First-principles data

According to r2SCAN, 2H-CaGe2 has a D_calc of 4.37 g/cm³, an energy above the lowest-energy combination of other phases of -43 meV atom⁻¹, an atomisation energy per atom of 3.84 eV atom⁻¹ and a DOS at EF of 0.09 per eV per atom.
According to r2SCAN, La4Sn5Si2 (Pmm2) has a D_calc of 6.41 g/cm³, an energy above the lowest-energy combination of other phases of 73 meV atom⁻¹, an atomisation energy per atom of 4.46 eV atom⁻¹ and a DOS at EF of 0.44 per eV per atom.
At the r2SCAN+rVV10 level, SrLaTa2O3N3 (#7) shows a D_calc of 8.58 g/cm³, an energy above the lowest-energy combination of other phases of 1 meV atom⁻¹ and an atomisation energy per atom of 7.11 eV atom⁻¹.
At the r2SCANh level, LaLu7Ta8O32 (#5) shows a D_calc of 9.51 g/cm³ and an energy above the lowest-energy combination of other phases of 7 meV atom⁻¹.
At the r2SCAN+rVV10 level, stannite Cu2HgSnSe4 (#121) shows a D_calc of 6.51 g/cm³, an energy above the lowest-energy combination of other phases of 6 meV atom⁻¹ and an atomisation energy per atom of 3.23 eV atom⁻¹. In the lab, it shows a density of 6.514 g/cm³ (tetragonal, calculated from X-ray lattice parameters).
According to r2SCAN+D4, Ta3Te2 (P-4m2) has a D_calc of 10.90 g/cm³ and a DOS at EF of 0.59 per eV per atom.
According to r2SCAN+U+rVV10, Ni2(TeO3)Cl2 (P21/m) has a D_calc of 4.69 g/cm³ and an energy above the lowest-energy combination of other phases of 18 meV atom⁻¹.
According to r2SCAN, Ba3NbO6 (P1) has a D_calc of 5.70 g/cm³, an energy above the lowest-energy combination of other phases of 93 meV atom⁻¹ and an atomisation energy per atom of 5.82 eV atom⁻¹.
According to r2SCAN, Hf12Zr4CN15 (#164) (spin polarisation off) has a D_calc of 12.01 g/cm³, an atomisation energy per atom of 7.45 eV atom⁻¹ and a DOS at EF of 0.197 per eV per atom.
At the PBEsol level, PbSi7 (#215) shows a D_calc of 3.82 g/cm³, an energy above the lowest-energy combination of other phases of 176 meV atom⁻¹ and a DOS at EF of 0.05 per eV per atom.
According to r2SCAN+U, Cu2NiSiO5 (#12) has a D_calc of 4.81 g/cm³ and an energy above the lowest-energy combination of other phases of 25 meV atom⁻¹.
According to r2SCAN, Bi5Se5S2 (#12) has a D_calc of 7.21 g/cm³, an energy above the lowest-energy combination of other phases of 65 meV atom⁻¹, an atomisation energy per atom of 2.85 eV atom⁻¹ and a DOS at EF of 0.24 per eV per atom.
At the r2SCAN+rVV10 level, BaRh4Sb12 (#204) shows a D_calc of 8.07 g/cm³, an energy above the lowest-energy combination of other phases of 12 meV atom⁻¹, an atomisation energy per atom of 3.98 eV atom⁻¹ and a DOS at EF of 0.46 per eV per atom.
According to r2SCANh, Zn8Ga15BO32 (R-3m) has a D_calc of 6.19 g/cm³ and an energy above the lowest-energy combination of other phases of 76 meV atom⁻¹.
According to r2SCAN, NaLiBeF4 (#62) has a D_calc of 2.54 g/cm³, an energy above the lowest-energy combination of other phases of -1 meV atom⁻¹ and an atomisation energy per atom of 4.72 eV atom⁻¹.
At the r2SCAN level, Y2ScN3 (#164) shows a D_calc of 5.41 g/cm³, an energy above the lowest-energy combination of other phases of 51 meV atom⁻¹ and an atomisation energy per atom of 6.42 eV atom⁻¹.
At the r2SCAN level, HfZr2N4 (Pnma) shows a D_calc of 8.05 g/cm³, an energy above the lowest-energy combination of other phases of -7 meV atom⁻¹ and an atomisation energy per atom of 7.11 eV atom⁻¹.
According to r2SCAN+rVV10, Hf3As4 (#220) has a D_calc of 10.51 g/cm³, an energy above the lowest-energy combination of other phases of 116 meV atom⁻¹, an atomisation energy per atom of 5.55 eV atom⁻¹ and a DOS at EF of 0.10 per eV per atom.
According to r2SCAN+rVV10, double perovskite La2ZnTiO6 has a D_calc of 6.61 g/cm³, an energy above the lowest-energy combination of other phases of -28 meV atom⁻¹ and an atomisation energy per atom of 6.55 eV atom⁻¹.
At the r2SCAN level, YMgCo2Ni2 (#44) shows a D_calc of 6.74 g/cm³, an energy above the lowest-energy combination of other phases of 26 meV atom⁻¹, an atomisation energy per atom of 4.27 eV atom⁻¹ and a DOS at EF of 0.42 per eV per atom.
According to r2SCAN, rock-salt TaN (spin polarisation off) has a D_calc of 15.24 g/cm³, an atomisation energy per atom of 7.33 eV atom⁻¹ and a DOS at EF of 0.365 per eV per atom. In the lab, TaN (hexagonal, P-62m) shows a cohesive energy of 7.8 eV per atom (atomization enthalpy at 298 K, thermochemical cycle). In the lab, TaN (δ, fcc, Fm-3m) shows a density of 15.6 g/cm³.
At the r2SCAN level, Y4CuS3 (R-3m) shows a D_calc of 4.93 g/cm³, an energy above the lowest-energy combination of other phases of 44 meV atom⁻¹, an atomisation energy per atom of 5.39 eV atom⁻¹ and a DOS at EF of 0.44 per eV per atom.
At the rev-vdW-DF2 level, Ta3Se2 (#139) shows a D_calc of 11.99 g/cm³, an energy above the lowest-energy combination of other phases of 31 meV atom⁻¹ and a DOS at EF of 0.42 per eV per atom.
According to r2SCAN, ScPd5 (#191) has a D_calc of 9.35 g/cm³, an energy above the lowest-energy combination of other phases of 266 meV atom⁻¹, an atomisation energy per atom of 4.43 eV atom⁻¹ and a DOS at EF of 0.79 per eV per atom.